Compound	Space group	Case	Method	Remark	Result
Sc2Pt4AlGe	Amm2	neutral Pt vacancy (next to 1 Al, 2 Ge, 4 Pt and 4 Sc), 24-atom cell, from the pure elements	TM	doubtful: it includes the strain energy of another functional's geometry	E$_{form}$ 2.45 eV
Ta$_{2}$MoN$_{3}$	Pmc2$_{1}$, orthorhombic	(010) slab, 8.9 Å thick film	HISS	-	density of states within about 0.2 eV of the Fermi energy 0.437 states/eV per atom
Ba2TiMoO6	Fm-3m	neutral Ti vacancy, 40-atom cell	HSE06	doubtful	density of states within about 0.4 eV of the Fermi energy 0.145 states/eV per atom
Ca$_{5}$Ge$_{3}$	I4/mcm, tetragonal	As$_{\mathrm{Ge}}$ center (9-fold site), 1/12 substitution	r²SCAN	-	density of states within about 0.4 eV of the Fermi energy 0.267 states/eV per atom
BaCa3Zn4Sn4	C2/m	-	PBEsol	-	average distance from Ba to its 12 nearest neighbors 3.531 angstrom; average distance from Ca to its 12 nearest neighbors 3.320 angstrom
Sc3GeN2	P63/mmc	C substituting for N, 1 in 12	HSE06	-	density of states within about 0.4 eV of the Fermi energy 0.179 states/eV per atom
Hf$_{2}$PdNi$_{9}$	P4/mmm, tetragonal	neutral V$_{\mathrm{Ni}}$ center (site 4 of 4), 48-atom supercell	r²SCAN	-	average outward relaxation of the first-neighbor shell around the defect -0.012 angstrom; maximum displacement of a host atom from its unrelaxed position 0.172 angstrom
TaNiGa	-	(110) film, approximately 12 Å thick, with Sn on the outermost Ga sites	r2SCAN-L	-	density of states within about 0.2 eV of the Fermi energy 0.701 states/eV per atom
Sc$_{3}$FeC$_{3}$	Cmcm, orthorhombic	Os$_{\mathrm{Fe}}$ center, 1/4 substitution	PBEsol	doubtful	substitutional energy -0.12 eV
La$_{6}$Ge$_{3}$I$_{5}$	P-1, triclinic	Te$_{\mathrm{I}}$ center (site 2 of 3), 1/10 substitution	HISS	-	density of states within about 0.4 eV of the Fermi energy 0.149 states/eV per atom
Zr5Pb3O	P63/mcm	-	PBEsol	-	density of states within about 0.4 eV of the Fermi energy 0.551 states/eV per atom
Fr$_{2}$PtH$_{2}$	I4/mmm, tetragonal	Pd$_{\mathrm{Pt}}$ center, 1/5 substitution	HSE06	-	computed largest energy gap near the Fermi level 1.735 eV; computed E$_{gap}$ (HOMO-LUMO) 1.735 eV